DFT results

C5Si3 in Amm2 by GGA-PBEsol => volume per atom 9.6 Å³ per atom
Ag3PSe4 in P-43m by GGA-PBEsol => volume per atom 24.3 Å³ per atom